Simulation summary

Q: What does revTPSS give for Rb1 Sc1 Se2 (R3m)?
A: The mean electron mass is 0.77 m_e.

Q: What does DFT (r2SCAN) give for Au3 Rh1 Ti2 (P4mm)?
A: The density is 13.46 g/cm³, the mean distance to the nearest neighbour is 2.725 Å, the lattice constant a is 3.365 Å, the lattice constant c is 8.606 Å and the mean distance from Ti to its 10 nearest neighbours is 2.787 Å.